Calculated properties

Task: estimate the HSE06+D3 result for Si₃C₂S₂ [P4̄m2] (temperature: 300).
Answer: c-axis κl at room temperature obtained by solving the BTE at the HSE06 level 6.39 W/m-K

Task: estimate the hybrid DFT (HSE06) result for Te₃O₈ [C2] (temperature: 300).
Answer: c-axis κl at room temperature obtained by solving the BTE at the HSE06 level 10.07 W/m-K